With r2SCAN+rVV10, we obtain for an N atom (in H3N2; bonded to H and N, and to 2 W of the surface) of the adsorbed product of the step N2H4 → NHNH2* + H* (N2H4 dissociates at a bond to H) on bare W(110) surface (coverage 0.88 per nm²) (remark: the product may have lower forms) a d(N–H) of 1.02 angstrom, a bond distance R(N–N) of 1.46 angstrom, a min. N-W bond length (to surface) of 2.13 angstrom, a longest N–W(surf) bond length of 2.22 angstrom and a height above the topmost non-hydrogen atom of the adsorbate-free surface of 1.7 angstrom.